Computed values

Crystal	System	Theory	Remark	ΔRA relative to the clean boundary [fΩ m²]	Resistance-area product [fΩ m²]	Mean electron reflectivity [%]	Landauer G/A [×10¹⁵ S/m²]
S at the Σ3 (112)[1-10] symmetric tilt grain boundary (coherent twin) in bcc W	substituting for W, 8.13 solute atoms per nm²	PBEsol+SOC + Landauer transport	the same calculation in r2SCAN missed its lab check on pure metals' clean boundaries; the solute changed the boundary's structure; may not be converged	1.21	2.40	65.2	0.2719